DFT results

According to r2SCAN meta-GGA, Mg3HgS4 in Pmn2_1, #31 (at a temperature of 300 K) has an a-axis lattice thermal conductivity of a single 100 nm grain of 2.6 W/m-K, a lattice thermal conductivity along the b axis within a single 100 nm grain of 1.8 W/m-K and a c-axis κ_ph within one 100 nm crystallite of 2.8 W/m-K.

According to r2SCAN+rVV10, K2LiTiAs2 in Ibam, #72 (at a temperature of 600 K) has an a-axis lattice thermal conductivity of a single 100 nm grain of 1.4 W/m-K, a lattice thermal conductivity along the b axis within a single 100 nm grain of 0.72 W/m-K and a c-axis κ_ph within one 100 nm crystallite of 2.0 W/m-K.

According to r2SCAN meta-GGA, Sr6(BP4O16)(PO4) in I-4c2 (at 300 K) has an a-axis lattice thermal conductivity of a single 100 nm grain of 0.78 W/m-K, a lattice thermal conductivity along the b axis within a single 100 nm grain of 0.78 W/m-K and a c-axis κ_ph within one 100 nm crystallite of 0.67 W/m-K.

At the r2SCAN+rVV10 level, Sr2CaTe3 in Immm, #71 (at a temperature of 300 K) shows an a-axis lattice thermal conductivity of a single 100 nm grain of 4.4 W/m-K, a lattice thermal conductivity along the b axis within a single 100 nm grain of 5.2 W/m-K and a c-axis κ_ph within one 100 nm crystallite of 3.8 W/m-K.

At the r2SCAN meta-GGA level, Rh2UO6 in P4_2/mnm, #136 (at a temperature of 600 K) shows an a-axis lattice thermal conductivity of a single 100 nm grain of 6.7 W/m-K, a lattice thermal conductivity along the b axis within a single 100 nm grain of 6.7 W/m-K and a c-axis κ_ph within one 100 nm crystallite of 7.1 W/m-K.

At the r2SCAN+rVV10 level, Sr2ZnSbP in P2_1/m, #11 (at a temperature of 600 K) shows an a-axis lattice thermal conductivity of a single 100 nm grain of 0.61 W/m-K, a lattice thermal conductivity along the b axis within a single 100 nm grain of 1.5 W/m-K and a c-axis κ_ph within one 100 nm crystallite of 0.58 W/m-K.

According to r2SCAN meta-GGA, Cr2NiB2 in Immm, #71 (at a temperature of 300 K) has an a-axis lattice thermal conductivity of a single 100 nm grain of 18 W/m-K, a lattice thermal conductivity along the b axis within a single 100 nm grain of 19 W/m-K and a c-axis κ_ph within one 100 nm crystallite of 16 W/m-K.

At the r2SCAN+U level, La4MnSi3O13 in P63 (at 600 K) shows an a-axis lattice thermal conductivity of a single 100 nm grain of 1.2 W/m-K, a lattice thermal conductivity along the b axis within a single 100 nm grain of 1.2 W/m-K and a c-axis κ_ph within one 100 nm crystallite of 1.3 W/m-K.

According to r2SCAN meta-GGA, FeAsP in Pmn21 (at 600 K) has an a-axis lattice thermal conductivity of a single 100 nm grain of 16 W/m-K, a lattice thermal conductivity along the b axis within a single 100 nm grain of 9.2 W/m-K and a c-axis κ_ph within one 100 nm crystallite of 12 W/m-K.

According to r2SCAN+U+rVV10, Mn5SnO12 in C2/m (at 600 K) has an a-axis lattice thermal conductivity of a single 100 nm grain of 22 W/m-K, a lattice thermal conductivity along the b axis within a single 100 nm grain of 20 W/m-K and a c-axis κ_ph within one 100 nm crystallite of 1.4 W/m-K.

At the r2SCAN+U level, CaVO2 in R-3m, #166 (at a temperature of 300 K) shows an a-axis lattice thermal conductivity of a single 100 nm grain of 20 W/m-K, a lattice thermal conductivity along the b axis within a single 100 nm grain of 20 W/m-K and a c-axis κ_ph within one 100 nm crystallite of 15 W/m-K.

According to r2SCAN+U, RbFe(SO4)2 in P-3, #147 (at a temperature of 300 K) has an a-axis lattice thermal conductivity of a single 100 nm grain of 1.8 W/m-K, a lattice thermal conductivity along the b axis within a single 100 nm grain of 1.8 W/m-K and a c-axis κ_ph within one 100 nm crystallite of 0.61 W/m-K.

According to r2SCAN meta-GGA, CaZnGe2N4 in I-4, #82 (at a temperature of 600 K) has an a-axis lattice thermal conductivity of a single 100 nm grain of 4.3 W/m-K, a lattice thermal conductivity along the b axis within a single 100 nm grain of 4.3 W/m-K and a c-axis κ_ph within one 100 nm crystallite of 3.7 W/m-K.

At the r2SCAN+U level, CoFeCrO4 in Imma (at 300 K) shows an a-axis lattice thermal conductivity of a single 100 nm grain of 11 W/m-K, a lattice thermal conductivity along the b axis within a single 100 nm grain of 15 W/m-K and a c-axis κ_ph within one 100 nm crystallite of 11 W/m-K.

At the r2SCAN+rVV10 level, Al2SnTe in I-42d, #122 (at a temperature of 600 K) shows an a-axis lattice thermal conductivity of a single 100 nm grain of 4.2 W/m-K, a lattice thermal conductivity along the b axis within a single 100 nm grain of 4.2 W/m-K and a c-axis κ_ph within one 100 nm crystallite of 3.5 W/m-K.

According to r2SCAN meta-GGA, BaTiGe2O7 in C2, #5 (at a temperature of 600 K) has an a-axis lattice thermal conductivity of a single 100 nm grain of 1.9 W/m-K, a lattice thermal conductivity along the b axis within a single 100 nm grain of 1.4 W/m-K and a c-axis κ_ph within one 100 nm crystallite of 2.1 W/m-K.

At the r2SCAN meta-GGA level, ThOS in P4/nmm, #129 (at a temperature of 300 K) shows an a-axis lattice thermal conductivity of a single 100 nm grain of 7.4 W/m-K, a lattice thermal conductivity along the b axis within a single 100 nm grain of 7.4 W/m-K and a c-axis κ_ph within one 100 nm crystallite of 3.5 W/m-K.

According to r2SCAN meta-GGA, PrEr3S6 in P2_1/m, #11 (at a temperature of 300 K) has an a-axis lattice thermal conductivity of a single 100 nm grain of 1.6 W/m-K, a lattice thermal conductivity along the b axis within a single 100 nm grain of 3.2 W/m-K and a c-axis κ_ph within one 100 nm crystallite of 2.1 W/m-K.

According to r2SCAN meta-GGA, Ca4TaN4 in P-1, #2 (at a temperature of 300 K) has an a-axis lattice thermal conductivity of a single 100 nm grain of 3.4 W/m-K, a lattice thermal conductivity along the b axis within a single 100 nm grain of 3.2 W/m-K and a c-axis κ_ph within one 100 nm crystallite of 3.0 W/m-K.

At the r2SCAN meta-GGA level, La2Ti4O11 in C2/c (at 600 K) shows an a-axis lattice thermal conductivity of a single 100 nm grain of 1.4 W/m-K, a lattice thermal conductivity along the b axis within a single 100 nm grain of 1.9 W/m-K and a c-axis κ_ph within one 100 nm crystallite of 1.9 W/m-K.

At the r2SCAN+U level, Sr2CoRhO6 in C2/m, #12 (at a temperature of 300 K) (remark: metallic, and in good metals electrons carry most of the heat; the lattice part leaves out scattering by electrons, so may be too high) shows an a-axis lattice thermal conductivity of a single 100 nm grain of 3.1 W/m-K, a lattice thermal conductivity along the b axis within a single 100 nm grain of 3.1 W/m-K and a c-axis κ_ph within one 100 nm crystallite of 2.7 W/m-K.

According to r2SCAN+U, NiGaAlO4 in Imma (at 300 K) has an a-axis lattice thermal conductivity of a single 100 nm grain of 15 W/m-K, a lattice thermal conductivity along the b axis within a single 100 nm grain of 18 W/m-K and a c-axis κ_ph within one 100 nm crystallite of 15 W/m-K.

According to r2SCAN+rVV10, CaMg2BiAs in P3m1, #156 (at a temperature of 600 K) has an a-axis lattice thermal conductivity of a single 100 nm grain of 1.4 W/m-K, a lattice thermal conductivity along the b axis within a single 100 nm grain of 1.4 W/m-K and a c-axis κ_ph within one 100 nm crystallite of 1.0 W/m-K.

According to r2SCAN+rVV10, BaHBr in P4/nmm, #129 (at a temperature of 600 K) has an a-axis lattice thermal conductivity of a single 100 nm grain of 1.5 W/m-K, a lattice thermal conductivity along the b axis within a single 100 nm grain of 1.5 W/m-K and a c-axis κ_ph within one 100 nm crystallite of 1.0 W/m-K.

According to r2SCAN+rVV10, BaAu2GeS4 in I222, #23 (at a temperature of 600 K) has an a-axis lattice thermal conductivity of a single 100 nm grain of 1.0 W/m-K, a lattice thermal conductivity along the b axis within a single 100 nm grain of 0.33 W/m-K and a c-axis κ_ph within one 100 nm crystallite of 0.53 W/m-K.

According to r2SCAN meta-GGA, AuScS2 in R-3m, #166 (at a temperature of 600 K) has an a-axis lattice thermal conductivity of a single 100 nm grain of 2.5 W/m-K, a lattice thermal conductivity along the b axis within a single 100 nm grain of 2.5 W/m-K and a c-axis κ_ph within one 100 nm crystallite of 3.3 W/m-K.

At the r2SCAN meta-GGA level, CuO in P42/mmc (at 300 K) shows an a-axis lattice thermal conductivity of a single 100 nm grain of 33 W/m-K, a lattice thermal conductivity along the b axis within a single 100 nm grain of 33 W/m-K and a c-axis κ_ph within one 100 nm crystallite of 20 W/m-K.

At the r2SCAN meta-GGA level, BaAs2O6 in P63/mcm (at 600 K) shows an a-axis lattice thermal conductivity of a single 100 nm grain of 6.2 W/m-K, a lattice thermal conductivity along the b axis within a single 100 nm grain of 6.2 W/m-K and a c-axis κ_ph within one 100 nm crystallite of 2.4 W/m-K.

According to r2SCAN meta-GGA, Ca3UO6 in R-3, #148 (at a temperature of 600 K) has an a-axis lattice thermal conductivity of a single 100 nm grain of 2.6 W/m-K, a lattice thermal conductivity along the b axis within a single 100 nm grain of 2.6 W/m-K and a c-axis κ_ph within one 100 nm crystallite of 2.4 W/m-K.

At the r2SCAN meta-GGA level, LiGeBO4 in I-4, #82 (at a temperature of 600 K) shows an a-axis lattice thermal conductivity of a single 100 nm grain of 6.6 W/m-K, a lattice thermal conductivity along the b axis within a single 100 nm grain of 6.6 W/m-K and a c-axis κ_ph within one 100 nm crystallite of 6.0 W/m-K.

According to r2SCAN meta-GGA, Ca2Sn3O8 in C2/m, #12 (at a temperature of 600 K) has an a-axis lattice thermal conductivity of a single 100 nm grain of 2.7 W/m-K, a lattice thermal conductivity along the b axis within a single 100 nm grain of 4.0 W/m-K and a c-axis κ_ph within one 100 nm crystallite of 4.3 W/m-K.

According to r2SCAN meta-GGA, Ba3P14 in P21/c (at 600 K) has an a-axis lattice thermal conductivity of a single 100 nm grain of 0.49 W/m-K, a lattice thermal conductivity along the b axis within a single 100 nm grain of 0.39 W/m-K and a c-axis κ_ph within one 100 nm crystallite of 0.42 W/m-K.